Calculated properties

crystal	functional	remark	activation barrier from the adsorbed reactant [eV]
Ru(CH2CHCHCH2)* → Ru* + CH2CHCHCH2* on the Ru(10-11) surface	RPBE//rev-vdW-DF2	-	0.48
the reaction Mo(cyclo[C(CH2)CHCHCHCHCH])* → Mo* + cyclo[C(CH2)CHCHCHCHCH]* on Mo(110)	r2SCAN+rVV10//rev-vdW-DF2	the same calculation in rev-vdW-DF2 missed its lab check	0.65
the reaction CNH2* → CNH* + H* on N/Ti-terminated TiN(100)	rev-vdW-DF2	this method missed its lab check	0.86
elementary step cyclo[CH(O)CHCHCHCH]* → cyclo[CCH(O)CHCHCH]* + H* on the Rh(211) surface	r2SCAN+rVV10//rev-vdW-DF2	the same calculation in rev-vdW-DF2 missed its lab check; the slab's lower magnetic state isn't used	0.53
the reaction SiCH3* → CH3* + Si* on Si-terminated IrSi(011) (axes b < a < c)	optB88-vdW//rev-vdW-DF2	the same calculation in rev-vdW-DF2 missed its lab check	1.18
reaction SiCl* → Cl* + Si* on Si-terminated ZrSi2(021) (axes c < a < b)	RPBE//rev-vdW-DF2	-	0.93
the reaction SiH2CH3* → CH3* + SiH2* on Si-terminated NiSi2(111)	rev-vdW-DF2	this method missed its lab check	1.31
the reaction ZnCl* → Zn* + Cl* on Ni(111)	rev-vdW-DF2	this method missed its lab check	0.18